DFT results

* interstitial H near the interface of nitrided SiO2 on the polar faces of 4H-SiC, 3.5 Å into the amorphous SiO2 from interface 1, the Si face, (0001), of 4H-SiC against nitrided SiO2, bonded to 1 O at charge +1, bonded to 1 Si at charge -1: HISS (remark: one site in one model; a metastable level in HSE06; the same calculation in HSE06 missed its lab check) 0/-1 CTL referenced to the 4H-SiC VBM 2.14 eV
* interstitial H defect in the near-interface region of an Al₂O₃/4H-SiC(0001) stack, 4.9 Å into the amorphous Al2O3 from interface 1, the Si face, (0001), of 4H-SiC against Al2O3, bonded to 1 O at charge +1, bonded to 2 Al at charge -1: DFT (r2SCAN) (remark: one site in one model; a metastable level in HSE06; its depth differs with its charge; the same calculation in HSE06 missed its lab check) 0/-1 CTL referenced to the 4H-SiC VBM 0.03 eV